Computed values

WMoS6 (P4/mmm) by PET-MAD-S 1.6 (machine-learned potential) -> compression modulus 110 GPa
ZrZn (No. 221) by PBEsol -> E_form -0.3 eV/atom